Simulation summary

According to transition-state theory on r²SCAN+rVV10, the reaction N-H* + GaMe3 → N-GaMe2* + CH4 (first ligand exchange) on α-cristobalite SiO2(101) with NH2 at an areal density of 4.9 × 10¹⁴ cm⁻² (slab area 1.63 nm² per cell) (remark: this method missed its lab check on barriers; the surface is metastable, as it has a lower form) has a log10 of the rate constant (s⁻¹) for reaction from the adsorbed state at 400 °C of 3.3.